DFT results

We ran PET-MAD-S 1.6 (machine-learned potential) on neutral antisite W on the Al sublattice (W_Al) (site 2 of 3) in WAl3 [Pmm2] (W-rich limit, 32-atom supercell) and found that its formation energy is 0.2 eV.
We ran PBEsol on a neutral Pd-site vacancy (V_Pd) in MgLaPd2 [R-3m] (64-atom supercell, elemental reference states) and found that its formation energy is 1.4 eV.
When a neutral Pt-on-Fe antisite in Fe3PtNi4 [R-3m] (32-atom cell, from the pure elements) is calculated with r²SCAN, the formation energy is -0.3 eV.
When neutral antisite Ge on the Sn sublattice (Ge_Sn) in ordered Sn0.125Ge0.125Si0.75 [P3m1] (32-atom supercell, elemental reference states) is calculated with SevenNet-0 (machine-learned potential), the formation energy is -0.6 eV.
We ran PET-OMat-S (machine-learned potential) on a neutral In-site vacancy (V_In) (site 4 of 4) in ordered In0.8Ga0.2As0.6Sb0.4 [Cm] (30-atom supercell, elemental reference states) and found that its formation energy is 2.6 eV.
We ran HSE06 on a neutral Rb-site vacancy (V_Rb) (4-fold site) in Rb3PtO4 [I4/mmm] (32-atom supercell, elemental reference states) (remark: doubtful: it includes the strain energy of another functional's geometry) and found that its formation energy is 3.1 eV.
When neutral antisite Pd on the Ag sublattice (Pd_Ag) in PtPdAgAl [P4mm] (32-atom supercell, elemental reference states) is calculated with r2SCAN+SOC, the formation energy is 0.0 eV.
We ran r²SCAN on neutral antisite Cl on the S sublattice (Cl_S) in Gd2SCl4 [C2/c] (28-atom supercell, elemental reference states) (remark: doubtful: it includes the strain energy of another functional's geometry) and found that its formation energy is 0.5 eV.
We ran MACE-MPA-0 (machine-learned potential) on a neutral Ga-site vacancy (V_Ga) (site 2 of 2) in ZnGa3Al12 [P4/mmm] (32-atom supercell, elemental reference states) and found that its formation energy is 0.7 eV.
When a neutral Se-site vacancy (V_Se) (site 1 of 6) in Cd5ZnSe6 [P3m1] (36-atom supercell, elemental reference states) is calculated with LDA (remark: doubtful: it includes the strain energy of another functional's geometry), the formation energy is 3.4 eV.
We ran HSE06 on the neutral C interstitial (C_i) in Sr2Au4ZnGe3 [P-4m2] (30-atom supercell, elemental reference states) (remark: doubtful: it includes the strain energy of another functional's geometry) and found that its formation energy is 3.4 eV.
When neutral antisite Au on the As sublattice (Au_As) (site 1 of 2) in Sr8AuAs5 [I-4] (28-atom supercell, elemental reference states) is calculated with HSE06 (remark: doubtful: it includes the strain energy of another functional's geometry), the formation energy is 2.4 eV.